Compound, System, Method, Remark, Result
OH-terminated amorphous SiO2 (4.1 OH/nm²), "reaction O-H* + (O)2Sn(NMe2)2* → (O)3Sn(NMe2)* + HNMe2 (later ligand exchange; following O-H* + Sn(NMe2)4 → O-Sn(NMe2)3* + HNMe2 and then O-H* + O-Sn(NMe2)3* → (O)2Sn(NMe2)2* + HNMe2; the grafted Sn is bonded to two O of the surface), 1.45 nm² supercell", ωB97M-V//r²SCAN+rVV10, not checked against measurements; may be largely strain; one patch of a glass that a learned potential made, "ΔE_rxn (separated products) 0.50 eV; reaction energy, final state = products on the surface before desorption -0.94 eV; E_des of the gaseous product 1.45 eV"
second transition state in the aqueous cleavage of the Si-N bond of SiH2(NH2)-NHSiH3 (a cluster model of hydrogen-rich nitride or polysilazane) by OH⁻, "3 further explicit waters, etchant at 1 mol/L, associative path; at this point: Si-N breaks and 2 H transfers", B3LYP-D4/C-PCM, -, length of the Si–N bond to the leaving group 2.037 angstrom; magnitude of the imaginary vibrational frequency 1062 cm-1
dissociation of SiH3N(C(CH3)(NCH(CH3)2))(CH(CH3)2)* into iPr-amd* and SiH3* on Si-terminated NiSi2(111), "iPr-amd: N,N'-diisopropylacetamidinate", optB88-vdW//rev-vdW-DF2, not checked against measurements, "energy change of the surface reaction, each species adsorbed on its own -1.03 eV"
amorphous InGaZnO4, "O atom (bonded to 1 In and 2 Ga; 2.61 Å from the defect) at an O vacancy holding one H (charge +1; as H on metal; the missing O was bonded to 2 In, 1 Ga and 1 Zn; nearest metals In at 2.0 Å, Zn at 2.1 Å, Ga at 2.2 Å, In at 2.8 Å and Zn at 3.2 Å)", r²SCAN, "not checked against measurements; a learned potential made the glass; without the cell's charged background, about 0.2 eV higher per unit of positive charge; with the core hole its sign may differ", "ΔEB(O 1s, initial state) with respect to the pristine-film O average -0.14 eV; initial-state chemical shift of the O 1s XPS binding energy from the same atom's defect-free value 0.41 eV"
fluorine-passivated Si(100)-2×1 surface with a single F on every dimer atom, surface Si atom (bonded to F and 3 Si; 1.5 Å below the surface's top heavy atom; one of 8 alike), r²SCAN+rVV10, -, bonded Si–F distance 1.60 angstrom; shortest Si–Si bond length 2.35 angstrom; longest Si–Si bond length 2.42 angstrom
cyclo[CCCH(O)CHCHCH](ads) on Mo(110), -, r²SCAN+rVV10//rev-vdW-DF2, the same calculation in rev-vdW-DF2 missed its lab check, "formation energy referenced to gas-phase H2O, CH4 and H2 5.56 eV"
gaseous FeH2(CO)2, name: dicarbonyldihydridoiron, ωB97M-V//ωB97X-D3(BJ), spin-contaminated, anion relaxation energy (E_relaxed − E_neutral geometry) -0.38 eV
Si2H6* → SiH3SiH2* + H* on the Sc/Si-terminated ScSi(010) surface (lattice constants c < a < b), -, harmonic transition-state theory on RPBE//rev-vdW-DF2, -, "log10 of the rate constant of the forward reaction in s⁻¹ at 200 °C 10.7; log10 of the rate constant of the forward reaction in s⁻¹ at 300 °C 11.1; log10 of the rate constant of the forward reaction in s⁻¹ at 400 °C 11.4; log10 kb (s⁻¹ per site, unit coverages) at 300 °C 7.5; log10 of the reactive sticking probability at 300 °C 0.0"